Calculated properties

We ran RPBE on rescaled r2SCAN geometries on a self-supporting film (orientation (100), thickness 1.29 nm) of NiAl (Pm-3m) (conduction along [010] at 300 K, ordered array of 6.1 hydrogen adatoms per nm² on the upper face of 9 atomic layers ending in aluminum on both sides) (remark: not checked against measurements) and found that its ballistic conductance per width is 14.1 G₀/nm, its ballistic conductance per cross-sectional area is 0.830 ×10¹⁵ S/m², its ratio to the bulk's ballistic conductance per area is 0.860, its ratio to the bulk's conductivity (at the same constant relaxation time) is 0.776 and its ratio to the clean film's ballistic conductance (along the same crystal direction) is 0.869.
We ran r2SCAN meta-GGA on a self-supporting film (orientation (0001), thickness 1.07 nm) of Ru (P63/mmc) (slab of 5 atomic layers, ordered Cl adlayer (7.9 atoms/nm²) on the top surface, 300 K, transport along [1-100]) (remark: not checked against measurements; the adsorbed atoms are so close that they probably repel and overlap) and found that its ballistic conductance per width (Fermi level shifted by -0.2 eV) is 18.3 G₀/nm, its ballistic conductance per width (Fermi level shifted by -0.1 eV) is 19.3 G₀/nm, its ballistic conductance per width (Fermi level shifted by +0.1 eV) is 20.3 G₀/nm and its ballistic conductance per width (Fermi level shifted by +0.2 eV) is 20.8 G₀/nm.
We ran RPBE on rescaled r2SCAN geometries on a free-standing 1.86 nm thick (111) film of Cu (Fm-3m) (9 atomic layers, with 9 N atoms/nm² adsorbed in an ordered layer on the top face, 300 K, current along [1-21]) (remark: not checked against measurements) and found that its ballistic conductance per width (Fermi level shifted by -0.2 eV) is 21.2 G₀/nm, its ballistic conductance per width (Fermi level shifted by -0.1 eV) is 21.4 G₀/nm, its ballistic conductance per width (Fermi level shifted by +0.1 eV) is 19.9 G₀/nm and its ballistic conductance per width (Fermi level shifted by +0.2 eV) is 18.4 G₀/nm.
When a self-supporting film (orientation (111), thickness 1.23 nm) of CoSi2 (Fm-3m) (12 atomic layers thick, terminated on each side by Si 0.77 Å above the next Co plane before relaxation, current in the [1-21] direction at 300 K) is calculated with r2SCAN meta-GGA (remark: not checked against measurements), the ballistic conductance per width is 13.5 G₀/nm, the ballistic conductance per cross-sectional area is 0.851 ×10¹⁵ S/m², the ratio to the bulk's ballistic conductance per area is 1.05 and the ratio to the bulk's conductivity (at the same constant relaxation time) is 0.833.
When a self-supporting film (orientation (110), thickness 0.99 nm) of CuAl2 (I4/mcm) (9 atomic planes, both surfaces truncated at the Al plane 1.35 Å above the next Al plane, ordered array of 4.9 F adatoms per nm² on the upper surface, current in the [001] direction at 300 K) is calculated with PBEsol on rescaled r2SCAN geometries (remark: not checked against measurements), the ballistic conductance per width is 7.41 G₀/nm, the ballistic conductance per cross-sectional area is 0.579 ×10¹⁵ S/m², the ratio to the bulk's ballistic conductance per area is 0.506, the ratio to the bulk's conductivity (at the same constant relaxation time) is 0.294 and the ratio to the clean film's ballistic conductance (along the same crystal direction) is 0.625.
We ran PBEsol on rescaled r2SCAN geometries on a self-supporting film (orientation (110), thickness 0.7 nm) of Nb (Im-3m) (3 atomic layers thick, [001] transport direction, T = 300 K) (remark: not checked against measurements) and found that its ballistic conductance per width is 16.2 G₀/nm, its ballistic conductance per cross-sectional area is 1.81 ×10¹⁵ S/m², its ratio to the bulk's ballistic conductance per area is 0.914 and its ratio to the bulk's conductivity (at the same constant relaxation time) is 0.894.
We ran PBEsol on rescaled r2SCAN geometries on a self-supporting film (orientation (100), thickness 0.61 nm) of Al3Sc (Pm-3m) (conduction along [010] at 300 K, ordered array of 6 chlorine adatoms per nm² on the upper face of 3 atomic layers ending in aluminum on both sides) (remark: not checked against measurements) and found that its ballistic conductance per width (Fermi level shifted by -0.2 eV) is 4.93 G₀/nm, its ballistic conductance per width (Fermi level shifted by -0.1 eV) is 4.87 G₀/nm, its ballistic conductance per width (Fermi level shifted by +0.1 eV) is 5.05 G₀/nm and its ballistic conductance per width (Fermi level shifted by +0.2 eV) is 4.79 G₀/nm.
When a self-supporting film (orientation (111), thickness 0.24 nm) of Au (Fm-3m) (thickness 1 ML, temperature 300 K, current direction [10-1]) is calculated with r2SCAN meta-GGA (remark: not checked against measurements), the ballistic conductance per width (Fermi level shifted by -0.2 eV) is 3.02 G₀/nm, the ballistic conductance per width (Fermi level shifted by -0.1 eV) is 3.08 G₀/nm, the ballistic conductance per width (Fermi level shifted by +0.1 eV) is 3.14 G₀/nm and the ballistic conductance per width (Fermi level shifted by +0.2 eV) is 3.17 G₀/nm.
We ran PBEsol on rescaled r2SCAN geometries on a self-supporting film (orientation (001), thickness 0.64 nm) of TiSi2 (Fddd) (axes a, b, c in increasing length, film of 3 atomic layers with an ordered H adsorbate layer of 5.1 atoms per nm² on top, conduction along [1-10] at 300 K) (remark: not checked against measurements) and found that its ballistic conductance per width (Fermi level shifted by -0.2 eV) is 3.85 G₀/nm, its ballistic conductance per width (Fermi level shifted by -0.1 eV) is 3.26 G₀/nm, its ballistic conductance per width (Fermi level shifted by +0.1 eV) is 3.41 G₀/nm and its ballistic conductance per width (Fermi level shifted by +0.2 eV) is 4.57 G₀/nm.
When a self-supporting film (orientation (101), thickness 0.42 nm) of IrSi (Pnma) (6 atomic layers thick, terminated on each side by Ir 0.21 Å above the next Si plane before relaxation, current in the [10-1] direction at 300 K) is calculated with RPBE on rescaled r2SCAN geometries (remark: not checked against measurements; partly reconstructed from the ideal cut), the ballistic conductance per width is 2.21 G₀/nm, the ballistic conductance per cross-sectional area is 0.407 ×10¹⁵ S/m², the ratio to the bulk's ballistic conductance per area is 1.53 and the ratio to the bulk's conductivity (at the same constant relaxation time) is 2.17.
When a self-supporting film (orientation (100), thickness 0.24 nm) of PtAl (P213) (slab of 2 atomic layers ending in Al/Pt on each side, both truncated 0.92 Å above the next Al/Pt plane, 300 K, current flow along the in-plane <100> axis of higher conductance) is calculated with r2SCAN meta-GGA (remark: not checked against measurements), the ballistic conductance per width is 4.09 G₀/nm, the ballistic conductance per cross-sectional area is 1.30 ×10¹⁵ S/m², the ratio to the bulk's ballistic conductance per area is 6.42 and the ratio to the bulk's conductivity (at the same constant relaxation time) is 12.3.
We ran RPBE on rescaled r2SCAN geometries on a self-supporting film (orientation (100), thickness 1.1 nm) of Mo (Im-3m) (slab of 7 atomic layers, ordered H adlayer (10.1 atoms/nm²) on the top surface, 300 K, transport along [001]) (remark: not checked against measurements) and found that its ballistic conductance per width is 13.1 G₀/nm, its ballistic conductance per cross-sectional area is 0.916 ×10¹⁵ S/m², its ratio to the bulk's ballistic conductance per area is 0.735 and its ratio to the bulk's conductivity (at the same constant relaxation time) is 0.403.
When a free-standing 0.76 nm thick (100) film of Rh (Fm-3m) (4 atomic layers, with 6.9 Cl atoms/nm² adsorbed in an ordered layer on the top face, 300 K, current along [001]) is calculated with PBEsol on rescaled r2SCAN geometries (remark: not checked against measurements), the ballistic conductance per width is 15.0 G₀/nm, the ballistic conductance per cross-sectional area is 1.54 ×10¹⁵ S/m², the ratio to the bulk's ballistic conductance per area is 0.643 and the ratio to the bulk's conductivity (at the same constant relaxation time) is 0.371.
When a self-supporting film (orientation (101), thickness 0.59 nm) of MoSi2 (I4/mmm) (conduction along [010] at 300 K, slab of 6 atomic layers cleaved to leave Si 0.99 Å above the underlying Mo plane on each face, ordered array of 7.4 F adatoms per nm² on the upper face) is calculated with PBEsol on rescaled r2SCAN geometries (remark: not checked against measurements), the ballistic conductance per width is 3.00 G₀/nm, the ballistic conductance per cross-sectional area is 0.393 ×10¹⁵ S/m², the ratio to the bulk's ballistic conductance per area is 3.34, the ratio to the bulk's conductivity (at the same constant relaxation time) is 2.33 and the ratio to the clean film's ballistic conductance (along the same crystal direction) is 0.584.
We ran RPBE on rescaled r2SCAN geometries on a self-supporting film (orientation (111), thickness 0.62 nm) of NiSi2 (Fm-3m) (6 atomic layers thick, terminated on each side by Si 0.78 Å above the next Ni plane before relaxation, current in the [1-21] direction at 300 K) (remark: not checked against measurements; a slightly lower magnetic state may exist) and found that its ballistic conductance per width (Fermi level shifted by -0.2 eV) is 3.77 G₀/nm, its ballistic conductance per width (Fermi level shifted by -0.1 eV) is 4.08 G₀/nm, its ballistic conductance per width (Fermi level shifted by +0.1 eV) is 5.61 G₀/nm and its ballistic conductance per width (Fermi level shifted by +0.2 eV) is 5.36 G₀/nm.
When a self-supporting film (orientation (10-10), thickness 0.56 nm) of Pd2Si (P-62m) (7 atomic layers thick, terminated on each side by Pd 0.34 Å above the next Si plane before relaxation, current in the [0001] direction at 300 K) is calculated with PBEsol + non-self-consistent spin-orbit coupling on rescaled r2SCAN geometries (remark: not checked against measurements), the ballistic conductance per width is 3.00 G₀/nm, the ballistic conductance per cross-sectional area is 0.417 ×10¹⁵ S/m², the ratio to the bulk's ballistic conductance per area is 0.879 and the ratio to the bulk's conductivity (at the same constant relaxation time) is 0.526.
We ran r2SCAN meta-GGA on a self-supporting film (orientation (110), thickness 1.74 nm) of Ag (Fm-3m) (12 atomic layers thick, [1-10] transport direction, T = 300 K) (remark: not checked against measurements) and found that its ballistic conductance per width is 20.7 G₀/nm, its ballistic conductance per cross-sectional area is 0.920 ×10¹⁵ S/m², its ratio to the bulk's ballistic conductance per area is 1.01 and its ratio to the bulk's conductivity (at the same constant relaxation time) is 0.968.
When a free-standing 1.87 nm thick (110) film of Ta (Im-3m) (8 atomic layers, 300 K, current along [001]) is calculated with PBEsol on rescaled r2SCAN geometries (remark: not checked against measurements), the ballistic conductance per width (Fermi level shifted by -0.2 eV) is 42.8 G₀/nm, the ballistic conductance per width (Fermi level shifted by -0.1 eV) is 41.7 G₀/nm, the ballistic conductance per width (Fermi level shifted by +0.1 eV) is 38.8 G₀/nm and the ballistic conductance per width (Fermi level shifted by +0.2 eV) is 36.3 G₀/nm.
When a self-supporting film (orientation (110), thickness 0.2 nm) of CoAl (Pm-3m) (thickness 1 ML, temperature 300 K, current direction [1-10]) is calculated with DFT (PBEsol) (remark: not checked against measurements), the ballistic conductance per width is 4.53 G₀/nm, the ballistic conductance per cross-sectional area is 1.76 ×10¹⁵ S/m², the ratio to the bulk's ballistic conductance per area is 4.03, the ratio to the bulk's conductivity (at the same constant relaxation time) is 5.89 and the share of the ballistic conductance in the majority spin channel is 54 %.
When a self-supporting film (orientation (112), thickness 1.12 nm) of TaAs (I41md) (asymmetric slab of 10 atomic layers, Ta-terminated top surface, T = 300 K, transport along [1-10]) is calculated with r2SCAN meta-GGA (remark: not checked against measurements; magnetic here, unlike the bulk, perhaps spuriously; functionals differ widely on its moments; very sensitive to the Fermi level), the ballistic conductance per width is 0.898 G₀/nm, the ballistic conductance per cross-sectional area is 0.0619 ×10¹⁵ S/m², the ratio to the bulk's ballistic conductance per area is 1.41, the ratio to the bulk's conductivity (at the same constant relaxation time) is 0.352 and the share of the ballistic conductance in the majority spin channel is 54 %.
When a free-standing 1.71 nm thick (001) film of TaP (I41md) (12 atomic layers, unlike faces with the top one Ta-terminated, 300 K, current along the less conductive in-plane <100> axis) is calculated with PBEsol + non-self-consistent spin-orbit coupling on rescaled r2SCAN geometries (remark: not checked against measurements; functionals differ widely on its moments), the ballistic conductance per width is 7.91 G₀/nm, the ballistic conductance per cross-sectional area is 0.361 ×10¹⁵ S/m², the ratio to the bulk's ballistic conductance per area is 10.1 and the ratio to the bulk's conductivity (at the same constant relaxation time) is 7.45.
When a self-supporting film (orientation (100), thickness 0.75 nm) of RuAl (Pm-3m) (conduction along [011] at 300 K, ordered array of 5.6 oxygen adatoms per nm² on the upper face of 5 atomic layers ending in aluminum on both sides) is calculated with PBEsol on rescaled r2SCAN geometries (remark: not checked against measurements), the ballistic conductance per width (Fermi level shifted by -0.2 eV) is 6.03 G₀/nm, the ballistic conductance per width (Fermi level shifted by -0.1 eV) is 6.20 G₀/nm, the ballistic conductance per width (Fermi level shifted by +0.1 eV) is 4.85 G₀/nm and the ballistic conductance per width (Fermi level shifted by +0.2 eV) is 4.20 G₀/nm.
When a self-supporting film (orientation (10-10), thickness 0.84 nm) of MoP (P-6m2) ([0001] transport at 300 K, asymmetrically terminated film of 6 atomic planes, P-terminated top side decorated with ordered H adatoms at an areal density of 9.7 nm⁻²) is calculated with RPBE on rescaled r2SCAN geometries (remark: not checked against measurements), the ballistic conductance per width is 7.85 G₀/nm, the ballistic conductance per cross-sectional area is 0.719 ×10¹⁵ S/m², the ratio to the bulk's ballistic conductance per area is 0.976, the ratio to the bulk's conductivity (at the same constant relaxation time) is 0.516 and the ratio to the clean film's ballistic conductance (along the same crystal direction) is 0.951.
When a self-supporting film (orientation (111), thickness 1.11 nm) of Ir (Fm-3m) (slab of 5 atomic layers, ordered Cl adlayer (7.8 atoms/nm²) on the top surface, 300 K, transport along [1-21]) is calculated with r2SCAN meta-GGA (remark: not checked against measurements; the adsorbed atoms are so close that they probably repel and overlap), the ballistic conductance per width is 21.7 G₀/nm, the ballistic conductance per cross-sectional area is 1.52 ×10¹⁵ S/m², the ratio to the bulk's ballistic conductance per area is 0.762 and the ratio to the bulk's conductivity (at the same constant relaxation time) is 0.553.